gaseous Ir(EtCp), name: (ethylcyclopentadienyl)iridium by B2GP-PLYP-D3(BJ)//ωB97X-D3(BJ) => electronic energy of the singlet state with respect to the triplet state 0.06 eV
amorphous InGaZnO4 of low density (5.53 g/cm³), Zn atom (bonded to 4 O; 3.62 Å from the defect) at an O vacancy (charge 0; the missing O was bonded to 2 In and 1 Ga; nearest metals Ga at 1.2 Å, In at 1.8 Å, In at 2.6 Å, Ga at 3.3 Å and Zn at 3.6 Å) by LAK on r2SCAN geometries (remark: such values missed their lab check; a learned potential made the glass) => ⁶⁷Zn quadrupole coupling C_Q (eQV_zz/h) 20.3 MHz
diamond cubic silicon (space group Fd-3m), Se_Si–Sb_Si pair, charge +1, atom: Sb with 3 Si at 2.55 Å, part of the defect by PBEsol ΔSCF on r2SCAN geometries (remark: such values missed their lab check, which had only other elements; one k-point can split like atoms by about 0.3 eV) => ΔEB(Sb 3d) relative to Sb_Si (q = +1) -0.84 eV
a-In–Ga–Zn–O with cation ratio In:Ga:Zn = 2:1:1, O atom (bonded to 3 In; 3.77 Å from the defect) at interstitial H (charge +1; as a hydroxyl; nearest metals In at 2.7 Å, In at 2.7 Å, In at 2.8 Å, In at 3.2 Å and Ga at 3.4 Å) by HSE06 on r2SCAN geometries (remark: such values missed their lab check; a learned potential made the glass) => NQCC C_Q for ¹⁷O 5.66 MHz
the gas-phase reaction AlMe2(Me-amd) → AlMe2 + Me-amd, Me-amd: N,N'-dimethylacetamidinato by ωB97M-V//PBE0-D3(BJ) (remark: not checked against measurements) => bond-breaking enthalpy at 298 K 505.5 kJ mol⁻¹, G(products) − G(reactants) at 298 K and 1 bar 450 kJ mol⁻¹, G(products) − G(reactants) at 500 K and 1 bar 410 kJ mol⁻¹, G(products) − G(reactants) at 700 K and 1 bar 371 kJ mol⁻¹
decomposition step of surface-bound cyclic C(CHCH)CCCHCHCH to cyclic C(CHC)CCCHCHCH plus adsorbed H on Mo(321) by harmonic transition-state theory on optB88-vdW//rev-vdW-DF2 (remark: the same calculation in rev-vdW-DF2 missed its lab check on barriers) => log10(k1/s⁻¹), forward step, T = 200 °C 9.6, log10(k1/s⁻¹), forward step, T = 300 °C 10.3, log10(k1/s⁻¹), forward step, T = 400 °C 10.8, log10 of the reverse rate coefficient in s⁻¹ per surface site at 300 °C, for unit coverages of the reacting species 4.8
the reaction TiF4* + SiH3* → TiF3* + SiH3F* on Si-terminated C49-TiSi2(021) (axes a < c < b) by RPBE//rev-vdW-DF2 (remark: only an estimate, as no saddle converged; further bonds break past the saddle) => ETS − EIS, with the reactants adsorbed separately as the initial state 0.84 eV
SrTl (space group Pm-3m), r2SCAN structure by r2SCAN => ρ₀λ product (constant mean free path approximation) 13.7 ×10⁻¹⁶ Ω m²
a shorted capacitor of tetragonal (P4mm) BaTiO3 (001) between SrO-ended SrRuO3(001) electrodes, 17 cation planes thick, ending in TiO2, at -3% biaxial strain, cubic perovskite SrRuO3 strained to fit the film, abrupt single-domain model by HSE06 band edges on the r2SCAN+rVV10 line-up (remark: this method missed its lab check; sensitive to spin; carriers spilled into the film in r2SCAN+rVV10, so barriers and fields reflect a pinned band edge, not the interface) => Schottky barrier for electrons ΦBn (P away from the contact) 1.85 eV, electron injection barrier at the electrode to which the polarization points 0.39 eV, p-type SBH (polarization away from the interface) 1.57 eV, Φp (P pointing toward the interface) 3.04 eV
Ga-Zn-O in the amorphous phase (Ga:Zn at. ratio 2:1), O atom (bonded to 2 Ga and 1 Zn; 2.75 Å from the defect) (the higher in coupling of 2 such) at interstitial H (charge -1; as H on metal; nearest metals Ga at 1.6 Å, Zn at 1.8 Å, Ga at 2.9 Å, Ga at 3.2 Å and Zn at 3.2 Å) by HSE06 on r2SCAN geometries (remark: such values missed their lab check; a learned potential made the glass; usually not the lowest form at this charge; includes a lasting rearrangement of the glass) => NQCC C_Q for ¹⁷O 5.73 MHz
In-doped rocksalt Al0.67Sc0.33N with 4.17% of the cation sites substituted, unstressed, disorder represented by a single Al30Sc16In2N48 quasirandom cell by HSE06 on r2SCAN+rVV10 geometries (remark: not checked against measurements) => valence band top measured from that of the wurtzite phase, using anion alignment 1.02 eV, CBM relative to wurtzite CBM (aligned at the anions) -0.88 eV
gas-phase DEA channel CF3CH2I + e⁻ → CF3 + CH2I⁻, parent molecule: 1,1,1-trifluoro-2-iodoethane by CCSD(T)//ωB97X-D3(BJ) (remark: not checked against measurements) => thermochemical threshold at 0 K 3.00 eV